With r2SCAN+rVV10, we obtain for the reaction BH3(g) → BH2* + H* (dissociative adsorption) at two top atoms that face each other across a trough (bare Si and bare Si) on H/Si(110) surface, H-covered everywhere but the reaction site (1.25 nm² simulation cell) a zero-point vibrational contribution to the energy of reaction, with the separated reactants as the zero of energy and the product as the final state of 0.05 eV.
With DFT-r2SCAN, we obtain for a Zn atom (bonded to 4 O; 2.30 Å from the defect) at an O vacancy holding two H (charge +2; as one H on metal and a hydroxyl; the missing O was bonded to 2 In and 2 Zn; nearest metals In at 2.1 Å, Zn at 2.1 Å, Zn at 2.4 Å, In at 2.8 Å and Zn at 3.0 Å) in amorphous InZnO_x (In/Zn = 1/2) (remark: not checked against measurements; a learned potential made the glass; without the cell's charged background, about 0.2 eV higher per unit of positive charge; with the core hole its sign may differ) a Zn 1s binding energy shift in the initial-state approximation, relative to the Zn mean in the pristine film of 0.48 eV and an initial-state Zn 1s core-level binding energy shift relative to the same atom in the defect-free structure of 0.38 eV.
Calculations on the reaction SiI3N(CH3)2* → N(CH3)2* + SiI3* on Si-terminated hexagonal MoSi2(10-11) with RPBE//rev-vdW-DF2 yield a TS energy vs. gas-phase reactant of 1.88 eV.
With PBEsol on HSE06 geometries, we obtain for Os_Zr in monoclinic zirconia in #14 (charge 0, spin 1, about C1 symmetry, nucleus: O with 1 Os at 2.04 Å and 2 Zr at 2.11 to 2.18 Å, 2.04 Å from the atom with the most spin) an isotropic hyperfine interaction with the oxygen-17 nucleus of -0.43 MHz, an A_dip(¹⁷O) (A∥ = A_iso + 2A_dip) of -5.12 MHz, a quadrupolar coupling constant χ of oxygen-17 of -4.33 MHz and an atomic spin population (Voronoi partitioning) of 0.075 electrons.